DFT results

With SevenNet-l3i5+D3(BJ) (machine-learned potential), we obtain for Se5Te [C2] (+1.5% biaxial strain in the (010) plane) a V/N of 26.8 A^3/atom. With DFT-PBE, we obtain for ReFeAs [P-62m] (at 2.5 GPa) a V/N of 13.1 A^3/atom. With DFT-PBEsol, we obtain for TaNbC2 [Pmm2] a V/N of 11.3 A^3/atom. Calculations on Ga4AlBAs6 [Cm] with DFT-PBEsol yield a V/N of 21.1 A^3/atom.